First-principles data

1. MgFe2O4 (Imma): HSE06 net magnetic moment 0.00 μB/atom; vs experimental value: MgFe2O4 (spinel, Fd-3m): saturation moment per atom 0.157 μB